DFT results

F-43m phase of InP with Si-for-P substitution at 6.25% of the P positions (doping level 1.2×10²¹ cm⁻³), periodic array of neutral dopants, at the undoped r2SCAN+rVV10 lattice, no spin-orbit coupling | TASK on r2SCAN geometries (remark: the same calculation in HSE06 missed its lab check) | theoretical shift in band-gap energy when the undoped host is given as many holes, balanced by a uniform negative background charge: 0.029 eV | increase in the absorption threshold energy on adding the same number of holes to the undoped host in jellium: 0.529 eV | optical effective mass of the undoped host with the same number of holes in a jellium background: 0.526 m₀ | bare plasma energy of the undoped host with the same number of holes in jellium: 1.79 eV
Co adsorbed on free-standing single-layer 2H-MoSe$_{2}$ | HSE | favoured charge state q for E$_{F}$ in the middle of the gap: 1 e | largest stable q (signed): 1 e | lowest stable charge state: 0.00 e
amorphous HfO$_{2}$ surface bearing 6.7 OH groups per nm², reaction O-H* + HfI4 → O-HfI3* + HI at a full inhibitor layer of (dimethylamino)trimethylsilane (bound by SiMe3(NMe2) + H* → SiC3H9* + C2H7N; 2.5 per nm²), 1.19 nm² cell, gas at 10 Pa | transition-state theory on HSE06-D3(BJ)//r2SCAN+rVV10 (remark: not checked against measurements; one patch of a glass that a learned potential made; with estimated vibrations) | log10 of the net rate per site in s⁻¹ at 150 °C, for this reaction in the absence of competing ones: -3.9 | log10 of the net rate per site in s⁻¹ at 250 °C, for this reaction in the absence of competing ones: -0.9 | log10 of the net rate per site in s⁻¹ at 350 °C, for this reaction in the absence of competing ones: -0.7
a-InGaZnO (In:Ga:Zn = 1:1:2), In atom (bonded to 5 O; 2.96 Å from the defect) at interstitial H (charge -1; as a hydroxyl; nearest metals Ga at 2.4 Å, In at 2.7 Å, In at 2.8 Å, Zn at 3.0 Å and In at 3.0 Å) | r²SCAN (remark: such values missed their lab check, which had only other elements; a learned potential made the glass; it may ionize in a larger cell; metals trap two of the electrons, and in HSE06 such forms are almost never as stable as charge +1; includes a lasting rearrangement of the glass) | quadrupole coupling constant C_Q of ¹¹⁵In: -219 MHz | η$_{Q}$: 0.52
Mo(110) surface reaction step MoBr$_{4}$(s) + BH$_{2}$(s) → MoBr$_{3}$(s) + BH$_{2}$Br(s), with (s) denoting an adsorbed surface species | r2SCAN+rVV10//rev-vdW-DF2 (remark: the same calculation in rev-vdW-DF2 missed its lab check; only an estimate, as no saddle converged; a reactant or product has no intact minimum; further bonds break past the saddle) | barrier height from the separately adsorbed reactants: 0.78 eV
SiClN(CH$_{3}$)$_{2}$ dissociation into N(CH$_{3}$)$_{2}$ and SiCl on the Si-terminated (011) surface of IrSi (lattice axes b < a < c) | rev-vdW-DF2 (remark: not checked against measurements) | surface reaction energy ΔE, each adsorbate in its own cell: 0.70 eV
reaction Ru(CH2CHCH2)2(cod)(g) + 14 (CH3)2NNH2(g) → Ru(s) + 14 CH3NCH2(g) + 14 HCN(g) + 25 H2(g), cod: 1,5-cyclooctadiene | rev-vdW-DF2 (remark: this method missed its lab check, putting depositions too far uphill) | electronic energy of reaction: 26.36 eV | Gibbs free energy of reaction at 200 °C and 1 bar partial pressure of each gas: -7.44 eV | Gibbs free energy of reaction at 300 °C and 1 bar partial pressure of each gas: -12.99 eV | Gibbs free energy of reaction at 400 °C and 1 bar partial pressure of each gas: -18.61 eV
zinc-blende GaP [F-43m], Ta on Ga's site | DD-RSH-CAM | emission linewidth at room temperature for electron capture by the +1 charge state: 0.21 eV
a shorted capacitor of polar (Pca21) Hf0.5Zr0.5O2 (001) between Ti-ended TiN(111) electrodes, 8 cation planes thick, ordered alloy, rock-salt TiN strained to fit the film, abrupt single-domain model, polarization counted from cubic fluorite, with 1/6 O added for each outermost cation at its top interface | PBEsol on r2SCAN+rVV10 geometries (remark: not checked against measurements; sensitive to spin; such voltages were far off in lab checks, mostly with the wrong sign) | built-in bias V$_{bi}$ (TE minus BE electron barrier, D = 0): 0.11 V
amorphous InGaZnO4 of low density (5.53 g/cm³), In atom (bonded to 6 O at 2.11 to 2.32 Å) (the higher in coupling of 2 such), defect-free, quenched sample 5 | r²SCAN (remark: such values missed their lab check, which had only other elements; a learned potential made the glass; the sign means little, as η is near 1) | quadrupole coupling constant C_Q of ¹¹⁵In: 139 MHz | η$_{Q}$: 0.98
beta-Ga$_{2}$O$_{3}$, Be replacing Ga (Be$_\text{Ga}$), tetrahedral Ga site, charge -1, no free-carrier scattering, averaged over directions | r2SCAN + T-matrix and Boltzmann transport (remark: this method missed its lab check on dopants that give free carriers; the defect's scattering is probably a little low; the change in the bonds probably reaches beyond the atoms calculated) | 300 K lattice thermal conductivity at a defect density of 1E17 cm-3: 18.7 W/(m K) | k$_{L}$ (300 K, defect conc. 1e18 cm⁻³): 18.7 W/(m K) | lattice thermal conductivity at room temperature for a defect concentration of 1 × 10¹⁹ cm⁻³: 18.5 W/(m K) | phononic thermal conductivity at room temperature with 1 × 10²⁰ defects per cubic centimeter: 17.2 W/(m K) | lattice thermal conductivity (LTC) with 1 × 10^21 defects/cm^3 at room temperature: 12.1 W/(m K)
one Ca atom on free-standing pristine graphene, where it lands | r2SCAN+rVV10 (remark: this method missed its lab check) | absolute out-of-plane displacement from the sheet mid-plane: 2.29 Å
TiSi [Pnma], (011) surface, outer planes as cut: Si2/Si2/Ti2/Ti2 at depths of 0.0/0.6/1.4/2.1 Å, axes: 6.5 × 3.6 × 5.0 Å | RPBE//rev-vdW-DF2 (remark: not checked against measurements) | specific surface energy (at mid-range chemical potentials): 1.93 J/m²
β-Si$_{3}$N$_{4}$, Sb replacing N (Sb$_\text{N}$), charge -1, spin 1/2, on the N site with 3 Si at a mean 1.74 Å, about Cs symmetry, nucleus: Si with 4 N at 1.68 to 1.75 Å, 3.1 Å from the atom with the most spin, mean of 2 alike | HSE (remark: this charge is never the stable one; the isotropic part lacks core polarization) | ²⁹Si isotropic hf coupling (A$_{xx}$ + A$_{yy}$ + A$_{zz}$)/3: -103 MHz | anisotropic part b of the silicon-29 hyperfine interaction (where A∥ = a + 2b): -5.64 MHz
complex of NbCl$_{4}$ with SiH$_{3}$Cl produced in the gas-phase abstraction reaction between NbCl$_{5}$ and SiH$_{3}$, doublet | PBE0-D3(BJ)//ωB97X-D3(BJ) (remark: not checked against measurements) | relative enthalpy at 298 K (vs. separated reactants): -183.5 kJ/mol
amorphous In-Ga-Zn oxide (In:Ga:Zn = 2:1:1), In atom (bonded to 6 O; to 5 O without the defect; 2.83 Å from the defect) at interstitial H (charge -1; as a hydroxyl; nearest metals Zn at 2.5 Å, Ga at 2.8 Å, In at 2.8 Å, In at 3.0 Å and In at 3.0 Å) | HSE06 on r2SCAN geometries (remark: such values missed their lab check, which had only other elements; a learned potential made the glass; it may ionize in a larger cell; metals trap two of the electrons, and in HSE06 such forms are almost never as stable as charge +1) | quadrupole coupling constant C_Q of ¹¹⁵In: -133 MHz
W [Im$\bar{3}$m], substrate-free layer, 0.67 nm thick, parallel to the (110) plane, 3 atomic layers, with 7 H atoms/nm² adsorbed in an ordered layer on the top face | PBEsol on rescaled r2SCAN geometries (remark: this method missed its lab check on elements' work functions) | electron work function W, mean of the top and bottom sides: 4.84 eV
regular O atom near the interface of amorphous Al2O3 on ZnO(11-20), 0.5 Å into the amorphous Al2O3 from interface 1, total charge +1, reaction: O-H → H on another O, sought towards the channel's middle | HSE (remark: one path at one site in one model; not checked against measurements) | activation energy of the forward reaction: 0.42 eV | barrier height for the reverse reaction: 0.09 eV | total-energy change from initial to final state: 0.33 eV
V_O defect in amorphous Ga-Zn oxide, Ga/Zn = 5/1, mean over sites | r²SCAN (remark: a learned potential made the glass; not checked against measurements) | minimum one-hop energy barrier for vacancy migration, charge +2: 0.72 eV
bixbyite In2O3 [Ia-3], Bi on In's site, in its lowest form at each charge | r²SCAN (remark: not checked against measurements) | lowest diagonal component of the elastic dipole tensor in its principal axes, for charge state +2 and a Fermi level at the valence band edge (positive if it swells the crystal): 4.4 eV | intermediate principal component of the defect elastic dipole in charge state +2, Fermi energy at the valence-band maximum, positive for a defect that expands the host: 4.4 eV | largest principal value of the elastic dipole tensor in charge state +2 with the Fermi level at the VBM (positive for lattice expansion): 7.4 eV
As substituting for Si at the (211) twin boundary in C11b MoSi2, one solute atom per 0.85 nm² | RPBE (remark: not checked against measurements) | Rice-Wang ΔW$_{sep}$ per solute, no solute migration to a better surface site after cleavage (< 0 embrittling): -0.29 eV
WO$_{3}$ [P2$_{1}$/c], In replacing W (In$_\text{W}$) | r²SCAN (remark: this charge state isn't settled) | μ_In in the PAW sphere at defect charge state q = 0: -0.01 Bohr magnetons
surface reaction TiF$_{2}$_ads → TiF_ads + F_ads on TiN(100), N/Ti termination | r2SCAN+rVV10//rev-vdW-DF2 (remark: this method puts whole depositions too far uphill) | surface reaction energy ΔE, each adsorbate in its own cell: 1.62 eV
Kr–La pair (neutral atoms, isolated), lowest electronic state found | scalar-relativistic r2SCAN | excitation energy from the lowest to the next electron configuration found at 1.8 Å: 0.25 eV | excitation energy from the lowest to the next electron configuration found at 2 Å: 0.25 eV | excitation energy from the lowest to the next electron configuration found at 2.2 Å: 0.03 eV | excitation energy from the lowest to the next electron configuration found at 2.4 Å: 0.08 eV | excitation energy from the lowest to the next electron configuration found at 2.6 Å: 0.04 eV | excitation energy from the lowest to the next electron configuration found at 2.8 Å: 0.02 eV
CH$_{3}$CH$_{2}$CH adsorbed on the Si-terminated Mo$_{3}$Si(110) surface | optB88-vdW//rev-vdW-DF2 (remark: the same calculation in rev-vdW-DF2 missed its lab check) | formation energy w.r.t. CH$_{4}$(g) + H$_{2}$(g): 1.98 eV
a-InGaZnO (In:Ga:Zn = 3:1:2), In atom (bonded to 5 O; 3.66 Å from the defect) at an O vacancy holding one H (charge -1; as H on metal; the missing O was bonded to 2 In and 1 Ga; nearest metals In at 2.0 Å, In at 2.3 Å, Ga at 2.4 Å, Ga at 3.0 Å and Zn at 3.5 Å) | LAK on r2SCAN geometries (remark: such values missed their lab check, which had only other elements; a learned potential made the glass; metals trap two of the electrons, and in HSE06 such forms are almost never as stable as charge +1) | quadrupole coupling constant C_Q of ¹¹⁵In: -340 MHz
surface reaction N(CH$_{3}$)$_{3}$_ads → CH$_{3}$N(CH$_{2}$)CH$_{3}$_ads + H_ads on Al$_{3}$Sc(111), Al/Sc termination | RPBE//rev-vdW-DF2 (remark: not checked against measurements) | surface reaction energy ΔE, each adsorbate in its own cell: 0.23 eV
MnP-type RhSi 103° (2 $\bar{1}$ 2)/(1 3 $\bar{4}$) asymmetric GB | r²SCAN | area-normalized excess volume: 0.11 Å | shortest Si–Si interatomic distance: 2.42 Å | shortest Si-Rh contact: 2.30 Å | shortest Rh–Rh interatomic distance: 2.73 Å
monolayer SnSe2 on a polar monolayer of CuInP2Se6, √3×√3 on 1×1 cells, rotated by 30°, the polar layer strained to fit, the polar layer's dipole towards SnSe2, which lies on its side with the Cu | rev-vdW-DF2 with spin-orbit coupling (remark: not checked against measurements) | valence band offset (VBO) of SnSe$_{2}$ measured upward from the polar layer's valence band edge: -0.177 eV | energy of the highest SnSe$_{2}$ valence state with respect to the vacuum underneath the polar layer: -6.209 eV | conduction band discontinuity, E$_{c}$(SnSe$_{2}$) − E$_{c}$(polar layer): -0.062 eV | conduction-band minimum (CBM) energy of SnSe$_{2}$, with the vacuum level below the polar layer set to zero: -5.475 eV
amorphous SiO$_{2}$ surface bearing 4.1 OH groups per nm², reaction [C2H3O2]* + AlMe2(OiPr) → Me* + [C2H3O2]AlMe(OiPr) (AlMe2(OiPr) = isopropoxodimethylaluminium) at a full inhibitor layer of acetic acid (bound by AcOH + OH* → C2H3O2* + H2O; 3.4 per nm²), 1.45 nm² cell | rev-vdW-DF2//r2SCAN+rVV10 (remark: not checked against measurements; an unconfirmed saddle; one patch of a glass that a learned potential made; the slab has a lower form) | apparent activation energy relative to the separated reactants: 0.37 eV | activation barrier from the adsorbed state: 1.63 eV
an O vacancy near the interface of amorphous HfO2 on amorphous Al2O3, 1.0 Å into the amorphous Al2O3 from interface 2, at a site bonded to 2 Al + 1 Hf | TASK (remark: one site in one model; a metastable level in HSE06; not converged with the cell's size; a lower structure may be missing; the same calculation in HSE06 missed its lab check) | +2/+1 trap level above the valence band edge of amorphous HfO$_{2}$: 4.04 eV
one Ti atom on a defect-free, freestanding hexagonal SiO$_{2}$ bilayer, where it lands, in a periodic sheet of 84 atoms | HSE06+rVV10 on r2SCAN+rVV10 geometries | ε$_{HOMO}$ relative to E$_{vac}$ on the atom's side: -3.41 eV | E$_{LUMO}$ vs. vacuum level on the side with the atom: -2.54 eV